r2SCAN predicts that Cu3Ir2 (R-3m) has a ρ × λ (worst axis) of 17.8 ×10⁻¹⁶ Ω m².